Computed values

Formula	Space group	System	Functional	Remark	Atomic spin population (Voronoi partitioning) [electrons]
diamond cubic silicon	Fd-3m, #227	Fe_Si, charge -1, spin 5/2, about Td symmetry, nucleus: Si with 4 Si at 2.35 to 2.36 Å, 5.94 Å from the atom with the most spin, mean of 12 alike	PBEsol on HSE06 geometries	not a gapped ground state in this method	0.023